Simulation summary

When Ir3Zr5 in P63/mcm is calculated with MS-PBEl, the DOS within ~0.4 eV of EF is 0.847 states/eV per atom.

We ran r2SCAN on CoRh5Mo2 in Amm2 and found that its DOS within ~0.4 eV of EF is 0.683 states/eV per atom, its spin polarization around the Fermi energy is 1.02 % and its maximum atom-resolved spin moment is 1.753 μB.